DFT results

Crystal, Symmetry, Method, Remark, Hole mass (harmonic mean over directions) [m_e]
SbBN2, R3, PBE+D3(BJ), doubtful, 3.490
SnSiC2, P6_3mc, DFT-r2SCAN, -, 0.481